Crystal  Symmetry  Theory  Result
Ag$_{2}$ZnSnS$_{2}$Te$_{2}$  Aem2, orthorhombic  DFT-PBEsol  density 5.645 g/cm³; mean distance to the nearest neighbour 2.465 Å; lattice constant a 8.442 Å; lattice constant b 8.706 Å; lattice constant c 11.51 Å
Pb$_{3}$Hg$_{5}$S$_{8}$  P3m1, trigonal  CAM-B3LYP  calculated band gap 3.5 eV